MACE-MPA-0 (machine-learned potential) predicts that rhombohedral CuHgBa2 in R3m has a C44 of 3.27 GPa, a VRH Poisson's ratio of 0.293, an isotropic aggregate VP of 1.758 km/s, a transverse acoustic velocity vT in polycrystalline form of 0.951 km/s and a Debye temperature from elastic constants of 90.64 K.
PET-OMat-S (machine-learned potential) gives rhombohedral SnAu3Sr2 in R-3m a C44 of 18.31 GPa, a VRH Poisson's ratio of 0.342, an isotropic aggregate VP of 2.768 km/s, a transverse acoustic velocity vT in polycrystalline form of 1.357 km/s and a Debye temperature from elastic constants of 155.3 K.